Simulation summary

amorphous InGaZnO4, Ga atom (bonded to 4 O; 3.04 Å from the defect) at interstitial H (charge -1; as a hydroxyl; nearest metals Ga at 2.2 Å, Zn at 2.4 Å, Ga at 2.4 Å, In at 2.9 Å and Ga at 3.0 Å) by LAK on r²SCAN geometries (remark: such values missed their lab check; a learned potential made the glass; metals trap two of the electrons, and in HSE06 such forms are almost never as stable as charge +1; includes a lasting rearrangement of the glass) → ⁷¹Ga C_Q -11.0 MHz
amorphous In-Ga-Zn oxide (In:Ga:Zn = 1:2:1), Ga atom (with a share of the trapped electrons; neighbours O at 1.87, 1.88 and 1.93 Å; nearest metal In at 2.56 Å; 4.06 Å from the defect) at interstitial H (charge -1; as a hydroxyl; nearest metals Zn at 2.3 Å, Ga at 2.4 Å, Zn at 2.9 Å, In at 2.9 Å and Ga at 3.0 Å) by LAK on r²SCAN geometries (remark: such values missed their lab check; a learned potential made the glass; metals trap two of the electrons, and in HSE06 such forms are almost never as stable as charge +1; includes a lasting rearrangement of the glass) → ⁷¹Ga C_Q -19.6 MHz, asymmetry parameter of the nuclear quadrupole interaction 0.81